- amorphous InGaZnO4 of low density (4.75 g/cm³), In atom (with a share of the trapped electrons; neighbours O at 2.24, 2.25, 2.44 and 2.63 Å; nearest metal Ga at 3.15 Å; 3.74 Å from the defect) at an O vacancy holding one H (charge -1; as H on metal; the missing O was bonded to 2 In and 1 Ga; nearest metals Ga at 1.7 Å, In at 2.6 Å, Ga at 3.2 Å, Zn at 3.3 Å and In at 3.5 Å): HSE06 ΔSCF on r²SCAN geometries (remark: not checked against measurements; a learned potential made the glass; it may ionize in a larger cell; metals trap two of the electrons, and in HSE06 such forms are almost never as stable as charge +1; without the cell's charged background, about 0.2 eV higher per unit of positive charge) In 3d core-level shift (CLS) from the mean In binding energy in the pristine film -1.47 eV